Simulation summary

crystal  space group  system  functional  remark  result
elementary step Si<sub>3</sub>H<sub>8</sub>* → SiH<sub>3</sub>SiH<sub>2</sub>SiH<sub>2</sub>* + H* on NiSi(111) (Ni/Si termination, Si precoverage 2.6 nm⁻²)  -  1.16 nm² cell  optB88-vdW//rev-vdW-DF2  not checked against measurements  reaction energy relative to isolated adsorbed species, without coadsorbate interactions -0.76 eV
wurtzite AlN  P63mc  Li on Al's site next to O on N's site, in its lowest form at each charge  HSE06  not checked against measurements  P<sub>min</sub> (q = 0), lowest principal value of the elastic dipole tensor P<sub>ij</sub> (P > 0 for expansion) -1.1 eV; second-largest principal component of the elastic dipole tensor for charge state 0 (positive if the defect expands the lattice) 3.8 eV; highest principal component of the elastic dipole tensor, P<sub>max</sub> (charge state 0, positive for expansion of the host) 5.0 eV
the reaction HCO* → CO* + H* on Si-terminated C54-TiSi2(111)  -  -  rev-vdW-DF2  not checked against measurements  reaction energy relative to isolated adsorbed species, without coadsorbate interactions -0.15 eV
Nb (niobium)  Im-3m  free-standing [111] NW (diameter 0.99 nm), 12 atoms per repeat  PBEsol on rescaled r2SCAN geometries  not checked against measurements; the relaxation wasn't fully converged  energy per atom relative to the bulk crystal at 0 K 1.124 eV atom⁻¹; excess energy per unit nominal surface area at 0 K 2.48 J m⁻²
the gas-phase dissociation Ta(O)Me3⁺ → Ta(O)Me2 + CH3⁺  -  -  ωB97M-V//ωB97X-D3(BJ)  not checked against measurements  fragmentation energy at 0 K 3.64 eV
ZrCl<sub>4</sub> adsorbed on a β-Si<sub>3</sub>N<sub>4</sub>(0001) surface terminated with 6.0 NH<sub>2</sub> nm⁻² and 6.0 NH nm⁻²  -  coverage 0.67 per nm², intact  r2SCAN+rVV10  not checked against measurements  E<sub>ad</sub> (negative values indicate attraction to the surface) -1.32 eV
the reaction SiH3N(CH3)2* → N(CH3)2* + SiH3* on Mo(321)  -  -  rev-vdW-DF2  this method missed its lab check; it probably has a faster way to split  barrier height from the adsorbed reactant to the transition state 0.21 eV; TS energy vs. gas-phase reactant -2.77 eV
Hf<sub>0.5</sub>Zr<sub>0.5</sub>O<sub>2</sub> in the tetragonal P42/nmc structure with La replacing 12.5% of the cations, charge-balanced by vacancies on 3.12% of the O sites  -  clamped to the polar phase's (001) plane at -2% biaxial strain, in its own lowest orientation, one quasi-random Hf14Zr14La4O62 cell  r2SCAN+rVV10  the tetragonal cell is distorted, and is tetragonal only on average  La effective coordination number 7.6; average bond length of La 2.431 angstrom; Hf effective coordination number 6.6; average bond length of Hf 2.126 angstrom; Zr effective coordination number 6.6; average bond length of Zr 2.138 angstrom
reaction 2 MoOCl4(g) + 7 SiH2Cl2(g) → MoSi2(s) + MoO2Cl2(g) + 5 SiCl4(g) + 7 H2(g)  -  -  r2SCAN+rVV10//rev-vdW-DF2  this method missed its lab check, putting depositions too far uphill  E<sub>elec</sub>(products) − E<sub>elec</sub>(reactants) -5.76 eV; free energy of reaction, ΔG<sub>r</sub>, at 200 °C and a partial pressure of 1 bar for each gas -7.32 eV; free energy of reaction, ΔG<sub>r</sub>, at 300 °C and a partial pressure of 1 bar for each gas -7.59 eV; free energy of reaction, ΔG<sub>r</sub>, at 400 °C and a partial pressure of 1 bar for each gas -7.87 eV
aqueous-phase reaction of F⁻ with Ge(GeH<sub>3</sub>)<sub>2</sub>(SiH<sub>3</sub>)-H (SiGe cluster model) that breaks the Ge-H bond  -  3 further explicit waters, etchant at 1 mol/L, direct path with no adduct  ωB97M-V/SMD//B3LYP-D4  this method missed its lab check; ωB97M-V's barriers for Ge and SiGe are far above those from measured etch rates  overall free-energy barrier ΔG‡ (25 °C, largest climb from the reactants or any earlier minimum) 176.5 kJ/mol; log10 of the per-bond transition state theory rate in s⁻¹ at 25 °C in 1 M etchant -18.1; log k<sub>2</sub> (Eyring, per bond, k<sub>2</sub> in M⁻¹ s⁻¹, 25 °C, infinite dilution) -18.1
wurtzite ZnO alloyed with Li and Y at 16.7% and 16.7% of the cation sites, respectively  -  stress-free, one quasi-random Zn32Li8Y8O48 cell  r2SCAN+rVV10  not checked against measurements  lattice constant a 3.331 angstrom; c-axis lattice constant 5.066 angstrom
(101)-oriented α-cristobalite SiO<sub>2</sub> with 4.9 single surface silanol groups per square nanometer  -  etch step (*O)3ZrF + HF(g) + H2O(g) → (*O)2ZrF2···*OH + H2O(g) (HF adding across the Zr-O back bond, with H2O as the proton's relay; Zr in place of the reacting Si atom), 1.63 nm² cell  r2SCAN+rVV10  -  energy of the highest occupied state of the initial slab, referenced to vacuum -8.23 eV; slab LUMO energy vs. vacuum before the reaction step -1.77 eV; highest occupied energy level of the slab relative to vacuum after the reaction step and removal of any gaseous product -8.34 eV; E<sub>LUMO</sub> of the reacted slab (E<sub>vac</sub> = 0, any gas product removed) -2.40 eV
monoclinic hafnium oxide  P2<sub>1</sub>/c  point defect As<sub>O</sub>, on the O site with 4 Hf neighbours at a mean 2.20 Å, net spin 1 μB at charge +4 and 0 μB at charge +3  r²SCAN  it has rearranged away from the named sites; one charge is never the lowest (negative U); the host also self-traps holes; such energies were too low in their lab check  vertical optical transition energy for hole ionization at q = +4 1.68 eV
gaseous Mg(OH)(OEt)  -  name: ethoxo(hydroxo)magnesium  ωB97M-V without VV10//ωB97X-D3(BJ)  -  μ 0.46 D
amorphous InGaZnO<sub>4</sub> with a low mass density of 4.75 g cm⁻³  -  O atom (bonded to 1 In, 1 Ga and 2 Zn; 3.39 Å from the defect) at an O vacancy holding two H (charge 0; as two H on metals; the missing O was bonded to 1 Ga and 2 Zn; nearest metals Ga at 1.8 Å, Zn at 2.0 Å, Zn at 2.8 Å, In at 2.9 Å and Ga at 3.7 Å)  LAK on r2SCAN geometries  such values missed their lab check; a learned potential made the glass  ¹⁷O quadrupole coupling C_Q (eQV_zz/h) 2.65 MHz
Rh (rhodium)  Fm-3m  B interstitial at the (111) intrinsic stacking fault  RPBE on r2SCAN geometries  not checked against measurements  segregation energy for the most stable site in the planar fault, with negative values meaning binding 0.226 eV; E<sub>seg</sub> at the most stable site near the fault, negative for binding 0.017 eV
splitting of chemisorbed SiCl<sub>4</sub> into adsorbed SiCl<sub>3</sub> and a chlorine adatom on Si-terminated Mo<sub>3</sub>Si(110)  -  -  harmonic transition-state theory on optB88-vdW//rev-vdW-DF2  the same calculation in rev-vdW-DF2 missed its lab check on barriers; DFT didn't follow the whole path  lg(k<sub>fwd</sub>/s⁻¹) at 200 °C 8.7; lg(k<sub>fwd</sub>/s⁻¹) at 300 °C 9.3; lg(k<sub>fwd</sub>/s⁻¹) at 400 °C 9.7; log10 of the backward rate constant in site⁻¹ s⁻¹ at 300 °C and unit coverages -0.5; log10 of the reactive sticking probability at 300 °C -2.1
YAG (YAG)  -  point defect Zn<sub>i</sub>  DD-RSH-CAM  a lower state may be missing; a charge may not be stable; this method missed its lab check on levels  free-to-bound emission linewidth at 300 K (hole capture in charge state +1) 0.89 eV
HfO<sub>2</sub> (polar orthorhombic Pca2₁) doped with Mg on 6.25% of the cation sublattice and charge-balanced by vacancies on 3.12% of O sites  -  (111) film at +2% biaxial strain, one quasi-random Hf30Mg2O62 cell, single domain, axis 1 the long one and 3 along the polarization as counted from fluorite  r2SCAN+rVV10  not checked against measurements  stiffness coefficient C11 302 GPa; stiffness coefficient C22 376 GPa; stiffness coefficient C33 387 GPa; stiffness coefficient C23 119 GPa; stiffness coefficient C13 85 GPa; stiffness coefficient C12 110 GPa
gaseous Sc(NH2)3  -  name: triamidoscandium  CCSD(T)//ωB97X-D3(BJ)  not checked against measurements; the ion is at best metastable  adiabatic EA 0.15 eV; negative-ion vertical detachment energy 0.43 eV
LiSrGe<sub>2</sub>  Pnma  r2SCAN structure, axes b < a < c  r2SCAN + SOC + Boltzmann transport with a constant mean free path  the same calculation in r2SCAN missed its lab check; so anisotropic that a polycrystal's value can lie far from the mean  apparent carrier concentration from the magnitude of the mean Hall coefficient at 295 K 1.31 ×10²² cm⁻³; μ<sub>H</sub>/λ at 295 K (mean free path λ in nm) 1.49 cm2/V·s
splitting of chemisorbed SiH<sub>3</sub>CH<sub>3</sub> into adsorbed SiH<sub>2</sub>CH<sub>3</sub> and a hydrogen adatom on Si-terminated NiSi<sub>2</sub>(111)  -  -  harmonic transition-state theory on RPBE//rev-vdW-DF2  -  log10 of the backward rate constant in site⁻¹ s⁻¹ at 300 °C and unit coverages 0.3; log10 of the reactive sticking probability at 300 °C -11.6
adsorbed GaCl<sub>3</sub> on clean CoSi<sub>2</sub>(111) with a Si–Co–Si triple layer as the outermost layer  -  coverage 0.91 per nm², intact  r2SCAN+rVV10  partly dissociated, with a bond stretched by over 18%; at best metastable, as a reacted form is lower in r2SCAN+rVV10  min. d(Ga–Co), adsorbate Ga to surface Co 2.30 angstrom; min. d(Cl–Si), adsorbate Cl to surface Si 2.23 angstrom; maximum change in Ga–Cl bond length upon adsorption 0.406 angstrom
complexation reaction [Ce(H<sub>2</sub>O)<sub>8</sub>]³⁺ + C<sub>4</sub>H<sub>4</sub>O<sub>6</sub>²⁻ = [Ce(C<sub>4</sub>H<sub>4</sub>O<sub>6</sub>)(H<sub>2</sub>O)<sub>6</sub>]⁺ + 2 H<sub>2</sub>O in water  -  ligand, in any protonation state: L-tartrate  ωB97M-V/SMD//B3LYP-D4 with 12 explicit outer waters  this method missed its lab check; the method's mean absolute error on like measurements is 1.8 log units  log K for binding at 25 °C 3.5; standard Gibbs free energy of reaction at 25 °C -19.7 kJ/mol